Crystal	Space group	Theory	Volume [Å3/atom]
TaSiC2	P3m1	PET-MAD-S 1.6 (machine-learned potential)	12